Simulation summary

According to r2SCAN, NaTaS$_2$ (sodium tantalum sulfide) (P$\bar{6}$m2, no. 187) has a formation energy of -1.35 eV/atom.
According to r2SCAN, Fe2RhGe (F-43m) has a computed band gap of 0.00 eV.
At the HSE06+D3 level, bismuth sulfide (Pnma, no. 62) shows a computed band gap of 1.83 eV. Experiment gives it a band gap of 1.3 eV (direct).
At the r²SCAN+rVV10 level, NaZn4As3 (R-3m) shows a density of 5.33 g/cm³ and a cohesive energy of 2.47 eV/atom.
According to r2SCAN, AgCuS (Cmc21) has a formation energy of -0.16 eV/atom.
At the r2SCAN level, Ni$_3$Sn$_{10}$As$_{10}$ (nickel tin arsenide) (P3m1, no. 156) shows a volume of 21.9 Å³/atom.
At the diffusion Monte Carlo on cohesion (with LDA's fixed nodes, against r²SCAN+rVV10) level, C$_2$H$_9$N$_5$Cl$_2$ (P2$_1$/c, no. 14) shows a correction by diffusion Monte Carlo to the cohesive energy of -0.01 eV per atom.
According to r2SCAN, BeSiAsP (I212121) has a bulk modulus of 91 GPa.